Computed values

When wz-ZnO with Ce and compensating vacancies on 2.08% and 2.08% of the cation lattice sites, respectively (zero stress, one Zn46CeO48 special quasirandom structure (SQS)) is calculated with r2SCAN meta-GGA (remark: not checked against measurements), the a-axis lattice constant is 3.231 Å and the c-axis length is 5.236 Å.
We ran RPBE on pentatungsten trisilicide (W5Si3) (I4/mcm) (structure type: W5Si3) and found that its cell parameter a is 9.704 Å and its unit cell dimension c is 4.996 Å. Measurements on it find a = 9.601, c = 4.972 Å (W5Si3 type).
We ran RPBE on ZnO (P63mc) (wurtzite structure, under a constant hydrostatic pressure of 8 GPa) and found that its cell parameter a is 3.255 Å and its unit cell dimension c is 5.246 Å.
When Zn-Zr co-doped h-BN-like Al0.75Sc0.25N (4.17% Zn, 4.17% Zr of cation sites), constrained to be planar (zero stress, one Al32Sc12Zr2Zn2N48 special quasirandom structure (SQS)) is calculated with r2SCAN+rVV10 (remark: not checked against measurements), the a-axis lattice constant is 3.420 Å and the c-axis length is 4.301 Å.
When anatase TiO2 with 1 Pb for Ti and 2 F for O in 16 formula units (lowest arrangement found, stress-free, space group P-4m2, the ideal anatase cell's axes a ≤ b) is calculated with GGA-PBEsol (remark: not checked against measurements), the a-axis lattice constant is 3.776 Å, the b-axis lattice constant is 3.776 Å, the cell length c is 10.054 Å and the unit-cell volume per formula unit (V/Z) is 35.84 Å³.
We ran r2SCAN meta-GGA on polar orthorhombic (Pca21) HfO2 with Y on 3.12% of the cation sites and V on 3.12% of the cation sites (zero stress, one Hf30YVO64 special quasirandom structure (SQS)) (remark: not checked against measurements) and found that its a-axis lattice constant is 5.274 Å, its b lattice parameter is 5.032 Å and its c-axis length is 5.065 Å.
When zb-AlN:Be,Ge with Be on 8.33% and Ge on 8.33% of cation sites (zero stress, one Al40Be4Ge4N48 special quasirandom structure (SQS)) is calculated with DFT-LDA (remark: not checked against measurements), the a-axis lattice constant is 4.318 Å.
We ran DFT-LDA on Mg-Ti co-doped h-BN-like GaN (16.7% Mg, 16.7% Ti of cation sites), constrained to be planar (epitaxially strained to the (0001) plane of the wurtzite phase at 0% biaxial strain, single Ga32Mg8Ti8N48 SQS) (remark: not checked against measurements) and found that its a-axis lattice constant is 3.203 Å and its c-axis length is 4.748 Å.
When B-Gd co-doped h-BN-like AlN (12.5% B, 12.5% Gd of cation sites), constrained to be planar (zero stress, one Al36B6Gd6N48 special quasirandom structure (SQS)) is calculated with r2SCAN meta-GGA (remark: not checked against measurements), the a-axis lattice constant is 3.382 Å and the c-axis length is 4.332 Å.
We ran r2SCAN meta-GGA on rock salt-type GaN:Cr (25% of cations) (zero stress, one Ga36Cr12N48 special quasirandom structure (SQS)) (remark: not checked against measurements; an electronic state is unsure) and found that its a-axis lattice constant is 4.211 Å.
We ran r2SCAN+rVV10 on wurtzite ZnO with Sn on 2.08% of the cation sites and compensating vacancies on 2.08% of the cation sites (stress-free, one quasi-random Zn46SnO48 cell) (remark: not checked against measurements) and found that its a-axis lattice constant is 3.239 Å and its c-axis length is 5.180 Å.
When Sr-Sn co-doped h-BN-like AlN (12.5% Sr, 12.5% Sn of cation sites), constrained to be planar (zero stress, one Al36Sr6Sn6N48 special quasirandom structure (SQS)) is calculated with r2SCAN meta-GGA (remark: not checked against measurements), the a-axis lattice constant is 3.509 Å and the c-axis length is 4.323 Å.
When anatase TiO2:Mg,Sb (1 Mg and 2 Sb at Ti sites, 16-formula-unit cell) (most stable arrangement identified, C2 cell fully relaxed at 0 GPa, ideal anatase axis convention with a ≤ b) is calculated with GGA-PBEsol (remark: not checked against measurements), the a-axis lattice constant is 3.799 Å, the b-axis lattice constant is 3.799 Å, the cell length c is 9.667 Å and the unit-cell volume per formula unit (V/Z) is 34.87 Å³.
We ran r2SCAN meta-GGA on polar orthorhombic (Pca21) HfO2 with Sc on 3.12% of the cation sites and P on 3.12% of the cation sites (zero stress, one Hf30ScPO64 special quasirandom structure (SQS)) (remark: not checked against measurements) and found that its a-axis lattice constant is 5.256 Å, its b lattice parameter is 5.030 Å and its c-axis length is 5.067 Å.
We ran r2SCAN+rVV10 on anatase-type TiO2 with Ti-site co-doping by 1 La and 1 V per 16 formula units (most stable arrangement identified, P1 cell fully relaxed at 0 GPa, ideal anatase axis convention with a ≤ b) (remark: not checked against measurements) and found that its a-axis lattice constant is 3.782 Å, its b-axis lattice constant is 3.785 Å, its cell length c is 9.872 Å, its unit-cell volume per formula unit (V/Z) is 35.32 Å³ and its maximum lattice angle deviation from 90° is 0.3 deg.
When layered hexagonal (held flat) AlN with Mg on 25% of the cation sites and Hf on 25% of the cation sites, with the dopants filling adjacent basal planes in turn (Al24Mg12Hf12N48 cell at its equilibrium lattice parameters) is calculated with r2SCAN+rVV10 (remark: not checked against measurements), the a-axis lattice constant is 3.533 Å and the c-axis length is 4.246 Å.
When La-doped ferroelectric HfO2 (Pca21, 12.5% cation substitution, 3.12% of O sites vacant for charge compensation) with dopants filling adjacent (001) cation planes one after another (Hf28La4O62 cell at its equilibrium lattice parameters) is calculated with r2SCAN+rVV10 (remark: not checked against measurements; the polar phase is strongly distorted), the a-axis lattice constant is 5.249 Å, the b lattice parameter is 5.117 Å and the c-axis length is 5.116 Å.
When the Ruddlesden-Popper phase Ba4Ti3O10 ((001) film, 0% biaxial, Fmm2, axes from the ideal Ruddlesden-Popper cell, labelled a ≤ b) is calculated with GGA-PBEsol (remark: not checked against measurements), the a-axis lattice constant is 3.999 Å, the b-axis lattice constant is 3.999 Å, the cell length c is 29.002 Å, the unit-cell volume per formula unit (V/Z) is 231.85 Å³ and the average bond angle at anions shared by neighboring octahedra is 174.5 deg.
When NaCl-type AlN with calcium substituting for 2.08% of the cations and oxygen for 2.08% of the anions (zero stress, one Al47CaN47O special quasirandom structure (SQS)) is calculated with GGA-PBEsol (remark: not checked against measurements), the a-axis lattice constant is 4.064 Å.
We ran r2SCAN+rVV10 on rock salt Al0.75Sc0.25N with Mg on 8.33% of the cation sites and Zr on 8.33% of the cation sites (stress-free, one quasi-random Al28Sc12Zr4Mg4N48 cell) (remark: not checked against measurements) and found that its a-axis lattice constant is 4.251 Å.
We ran GGA-PBEsol on ZB GaN containing 16.7% antimony (cation basis) (zero stress, one Ga40Sb8N48 special quasirandom structure (SQS)) (remark: not checked against measurements) and found that its a-axis lattice constant is 4.604 Å.
We ran r2SCAN+rVV10 on ZB BeO containing 8.33% zinc (cation basis) (zero stress, one Be44Zn4O48 special quasirandom structure (SQS)) (remark: not checked against measurements) and found that its a-axis lattice constant is 3.856 Å.
When zb-ZnO:Li,Sc with Li on 16.7% and Sc on 16.7% of cation sites (zero stress, one Zn32Li8Sc8O48 special quasirandom structure (SQS)) is calculated with GGA-PBEsol (remark: not checked against measurements), the a-axis lattice constant is 4.564 Å.
When Na-Al co-doped h-BN-like ZnO (25% Na, 25% Al of cation sites), constrained to be planar (zero stress, one Zn24Na12Al12O48 special quasirandom structure (SQS)) is calculated with DFT-LDA (remark: not checked against measurements), the a-axis lattice constant is 3.454 Å and the c-axis length is 4.238 Å.